Calculations on PtNi₃GeSi₃ [No. 6] (+3% biaxial strain in the (010) plane) with PET-MAD-S 1.6 (machine-learned potential) yield an energy relative to the unstrained cell of 11.98 meV/atom and a mean in-plane stress, positive in tension of 4.839 GPa.